clean W(110), reaction C3H9Si* + H2O → C3H10OSi + H* at a full inhibitor layer of chlorotrimethylsilane (bound by SiMe3Cl → SiC3H9* + Cl*; 2.0 per nm²), 1.48 nm² supercell, gas pressure 10 Pa
functional: transition-state theory on optB88-vdW//r2SCAN+rVV10
remark: r2SCAN+rVV10 missed its lab check on layers' densities and losses; with estimated vibrations
Arrhenius activation energy of desorption of the gaseous product (250 °C): 1.23 eV
log10 of the rate constant of desorption of the gaseous product in s⁻¹ (250 °C): 8.8

Cu2O(100) with 5.6 bridging OH per nm² (a model of copper's native oxide), reaction [C4H9O3P]H* + Hf(NMe2)4 → [C4H9O3P]Hf(NMe2)3* + HNMe2 (Hf(NMe2)4 = tetrakis(dimethylamido)hafnium) at a full inhibitor layer of butylphosphonic acid (bound by BuPO3H2 + OH* → PC4H10O3* + H2O; 5.6 per nm²), less one molecule per cell,, 1.43 nm² cell, gas at 10 Pa
functional: transition-state theory on optB88-vdW//r2SCAN+rVV10
remark: not checked against measurements; a surface atom is drawn up, over an unknown barrier; its electronic state is in doubt; other bonds change too; the reference layer relaxed to a lower form; with estimated vibrations
Arrhenius activation energy of desorption of the gaseous product (250 °C): 0.45 eV
log10 of the rate constant of desorption of the gaseous product in s⁻¹ (250 °C): 12.5

methylated a-SiO₂ representing SiOCH, with surface densities of 2.8 nm⁻² for Si-CH₃ and 1.4 nm⁻² for OH, reaction O-H* + Ta(NtBu)(NMe2)3 → O-Ta(NtBu)(NMe2)2* + HNMe2 (Ta(NtBu)(NMe2)3 = (tert-butylimido)tris(dimethylamido)tantalum), 1.45 nm² supercell, gas pressure 10 Pa
functional: transition-state theory on ωB97M-V//r2SCAN+rVV10
remark: not checked against measurements; an upper limit; one patch of a glass that a learned potential made; the slab may have a lower form
Arrhenius activation energy of desorption of the gaseous product (250 °C): 0.56 eV
log10 of the rate constant of desorption of the gaseous product in s⁻¹ (250 °C): 12.8

amorphous HfO2 with 6.7 OH per nm², reaction O-H* + MoCl5 → O-MoCl4* + HCl at a full inhibitor layer of butylphosphonic acid (bound by BuPO3H2 + OH* → PC4H10O3* + H2O; 3.3 per nm²), less one molecule per cell,, 1.19 nm² cell, gas at 10 Pa
functional: transition-state theory on optB88-vdW//r2SCAN+rVV10
remark: not checked against measurements; a product has no bond to the surface, and might desorb; one patch of a glass that a learned potential made; the separated products may be too high; with estimated vibrations
Arrhenius activation energy of desorption of the gaseous product (400 °C): 0.63 eV
log10 of the rate constant of desorption of the gaseous product in s⁻¹ (400 °C): 12.0